Computed values

We ran rev-vdW-DF2 on SiCl4 adsorbed on (100)-oriented, Co/Si-terminated CoSi after prior adsorption of 3.4 CH2CHCH2 per nm² (1.17 nm² cell) and found that its maximum Cl-Si bond length within the adsorbate is 2.04 Å.
When SiCl4 adsorbed on Si-terminated PtSi(011) (axes b < a < c) precovered with 5.1 F per nm² (1.58 nm² cell) is calculated with rev-vdW-DF2, the maximum Cl-Si bond length within the adsorbate is 2.04 Å.